Calculated properties

ordered CsAuI₁.₅Br₁.₅ [Fmm2, #42] by HSE06@PBE → calculated band gap 1.03 eV
Sb₃GaSe₂S₂Te₂ [Cm, #8] by vdW-DF-C09 (remark: doubtful: the gap is so narrow that the bands may be crossed or inverted) → calculated band gap 0.06 eV
2H-TaS2 [P63/mmc], sheet, 3 layers by AM05 → calculated band gap 0.00 eV
La₃SiI₅ [P-1, #2], (001) face, 9.1 Å thick by HSE06 hybrid DFT → calculated band gap 1.05 eV
ordered In₀.₅Ga₀.₅S₀.₅Se₀.₅ [R3m, #160], 2D sheet, 1 monolayer by PBE0@PBE → calculated band gap 2.94 eV
ordered Ta₁.₅Nb₀.₅GeSe [C2, #5] by DFT (PBE) → calculated band gap 0.00 eV
zinc blende CdS [F-43m, #216] by PBE0 → calculated band gap 2.79 eV; vs measured: band gap 2.42 eV (sphalerite, 298 K)
ordered Ga₀.₅Al₀.₅P₀.₅Sb₀.₅ [R3m, #160], (11-20) face, 4.1 Å thick by HSE06@PBE → calculated band gap 2.32 eV
SnSi5 [P3m1] by DFT (PBE) (remark: doubtful: so small a gap may close between the k-points) → calculated band gap 0.08 eV
TiSiO₄ [Cmmm, #65] by HSE03 → calculated band gap 2.37 eV
Se [Cmmm, #65] by PBE+D3(BJ) → calculated band gap 0.00 eV; vs measured: Se (hexagonal, P3121): band gap 1.74 eV (300 K, direct)
ordered Mo₀.₇₅W₀.₂₅STe, 2D sheet by r2SCAN meta-GGA → calculated band gap 1.09 eV